First-principles data

crystal, symmetry, case, functional, remark, result, measured
Bi3Ba3O8, P-1, -, r2SCAN+U, -, net magnetization 0.00 Bohr magnetons per atom, -
Ca6VMo5O24, P-1, -, r2SCAN+U, -, formation enthalpy -2.63 eV/atom, -
CaBa3KB3N6, R-3m, (41-50) surface, r2SCAN, may be polar, surface energy γ 0.87 J m⁻², -
Be8Cu4Pt4H, P4mm, non-spin-polarized, r2SCAN, -, formation enthalpy -0.38 eV/atom, -
LiPrO2, P21/c, -, r2SCAN+rVV10, -, volume 12.6 Å³/atom, -
IrBaO4, P-1, (1 1 -1) surface, r2SCAN, -, surface energy γ 0.44 J m⁻², -
AlIrW, F-43m, -, r2SCAN, -, calculated density 12.97 g/cc; energy relative to competing phases 296 meV atom⁻¹; atomisation energy per atom 6.62 eV/atom; density of states at the Fermi level 0.06 per eV per atom, -
NaTa11B4Bi2, Pmmn, -, r2SCAN, -, volume 16.9 Å³/atom, -
Sc3C2, C2/m, O in dilute solid solution, r2SCAN, -, C-site substitutional solution enthalpy of O -7.60 eV; C-site substitutional solution enthalpy of O at solute saturation -0.75 eV; change in supercell volume on replacing one carbon atom with oxygen -5.5 Å3, -
RuO2, P42/mnm, -, r2SCAN, -, net magnetization 0.00 Bohr magnetons per atom, -
As2Te3, Pnma, -, r2SCAN+rVV10, -, calculated density 5.83 g/cc; energy relative to competing phases 19 meV atom⁻¹; atomisation energy per atom 2.71 eV/atom, "As2Te3 (C2/m): cohesive energy 2.64 eV per atom (heats of formation); As2Te3 (monoclinic, C2/m): density 6.25 g/cm³"
SnCd11Hg6Se6S12, P1, non-spin-polarized, r2SCAN+rVV10, -, calculated density 5.98 g/cc; atomisation energy per atom 2.64 eV/atom, -
Re3W2, P42/mnm, Cu in dilute solid solution, r2SCAN, -, dilute heat of solution of Cu 0.35 eV; solution enthalpy ΔH_sol of Cu at the solid solubility limit 0.35 eV; ΔV_rel(Cu) -4.4 Å3; enthalpy of solution at saturation relative to that from the pure element 0.00 eV, -
GaFeCdCaO5, P212121, -, r2SCAN+U, -, highest magnetic moment on any atom 3.92 Bohr magnetons; saturation magnetization 0.00 T; ferromagnetic stabilization energy relative to the lowest competing magnetic order -180 meV per magnetic atom, -
WV, Cmmm, (1 0 1) surface, r2SCAN, -, surface energy γ 3.45 J m⁻², -
RuSn2Sr4O10, P21/c, (1 0 0) surface, r2SCAN, "on (100), O next to Sr, H to O", r2SCAN energy of H2O fragments coadsorbed on neighboring sites -1.36 eV, -
Al5ZnPd5, P3m1, (11-20) surface, r2SCAN, -, work function φ 4.77 eV, -
RuVO2F6, P1, (001) surface, r2SCAN+rVV10, -, semi-local DFT electron affinity (EA) 8.24 eV; semi-local DFT ionization potential (IP) 9.32 eV, -
NbPtAl, F-43m, -, r2SCAN, -, volume 18.4 Å³/atom, -
ZnSrO2, Pnma, -, "the study of doping limits (r2SCAN, against HSE06's band edges)", -, CBM energy minus n-type Fermi-level pinning energy 0.13 eV, -
GaInBr3, Pc, -, r2SCANh, -, volume 35.8 Å³/atom, -
β-OsP4, P-1, (111) surface, the study of adsorption in HSE06 (starting from r2SCAN's structures), -, HSE06 adsorption energy of H -0.84 eV, -
Au6Sc4SrBaGe6, P3, -, "a learned potential, on a structure that the potential relaxed and DFT didn't", -, "V_MLIP (MLIP-relaxed geometry, not DFT-relaxed) 20.48 Å³/atom; MLIP formation energy (MLIP-relaxed structure, no DFT relaxation) -0.660 eV/atom; ΔE_MLIP vs. competing phases (MLIP-relaxed, not DFT-relaxed) 79 meV atom⁻¹", -
Sr5GeTe3, Cmcm, (0 2 3) surface, r2SCAN+rVV10, may be polar, surface energy γ 0.57 J m⁻², -
IrLa2Ba, R3m, -, r2SCAN+rVV10, -, volume 39.6 Å³/atom, -
LiAlGeTe4, I-4, -, r2SCAN+rVV10, -, volume 31.0 Å³/atom, -
MgTlLiNaSbSe4, P63mc, -, r2SCAN, -, bulk modulus 37 GPa, -
PbPr6O20P4, P-1, "(0 1 0) surface, against: InP", "band alignment (HSE06, as a correction to r2SCAN)", about 1.6 eV less on a face of like energy; a learned potential puts a cut that couldn't be used 0.09 J/m² lower; 4f levels left out, HSE06 valence band offset (hole barrier) from InP 2.89 eV, -
Ga9Ge2SiBiAs5, C2, (9 1 0) surface, r2SCAN, -, surface energy γ 0.58 J m⁻², -
Mn3Ge2O25P6, R-3, -, r2SCAN+U, -, formation enthalpy -2.19 eV/atom, -
BaAu4In4, P42/nmc, -, r2SCAN, -, net magnetization 0.00 Bohr magnetons per atom, -
NbZr3P8, Pm, -, r2SCAN, -, shear modulus 78 GPa; Young's modulus 196 GPa, -